## KNiPO₄·H₂O (Pmn2₁, No. 31)
HSE06 results
magnitude of the largest Ni magnetic moment within atomic spheres: 1.73 μ_B